Simulation summary

compound & symmetry & system & functional & remark & result \\
\hline
Ga$_2$InSb$_3$ & P3m1 & - & LDA & doubtful & elastic stiffness c44 25.25 GPa; Poisson's ratio (Hill) 0.278; calculated Vickers hardness (empirical relation) 4.061 GPa; polycrystalline P-wave velocity 3.899 km s⁻¹; shear sound speed (polycrystalline) 2.161 km s⁻¹; Debye temperature from elastic constants 231.2 K \\
ordered MgS$_{0.25}$Te$_{0.75}$ & P$\bar{4}$m2 & - & PET-OMat-S (machine-learned potential) & without LO-TO splitting & highest optical phonon frequency at Γ 305 1/cm \\
MoW$_2$Nb$_2$ & I4/mmm & (001) biaxial strain, ε = +3% & PBE & - & DOS near E$_F$ (about ±0.2 eV) 0.570 states/eV per atom; E$_{strained}$ − E$_{unstrained}$ 41.21 meV/atom; average of the two in-plane principal stresses (tension taken as positive) 12.30 GPa \\
PtNi7Ge2Si6 & Pm & -1.2% biaxial strain in the (010) plane & MACE-MPA-0 (machine-learned potential) & - & volume 12.8 A^3/atom \\
ReRu & P3m1 & -3% biaxial strain in the (0001) plane & PET-OMat-S (machine-learned potential) & - & E$_{strained}$ − E$_{unstrained}$ 56.40 meV/atom; average of the two in-plane principal stresses (tension taken as positive) -23.77 GPa \\
Mn$_2$Nb$_2$TaSc & Imm2 & (001) biaxial strain, ε = -1% & SevenNet-0 (machine-learned potential) & - & volume 16.6 A^3/atom \\
Cu$_2$La & P6/mmm & under 3 GPa pressure & PBEsol & - & DOS near E$_F$ (about ±0.2 eV) 0.591 states/eV per atom; mean Fermi velocity ⟨v$_F$⟩ 5.465 10⁵ m/s; orientationally averaged unscreened plasma frequency 5.376 eV; in-plane Drude plasma frequency 5.782 eV; c-axis unscreened plasma energy 4.457 eV; ρ × λ (directional average) 10.64 10⁻¹⁶ Ω m² \\
FeCoC$_4$ & R$\bar{3}$m & - & PET-OMat-S (machine-learned potential) & without LO-TO splitting & highest optical phonon frequency at Γ 572 1/cm \\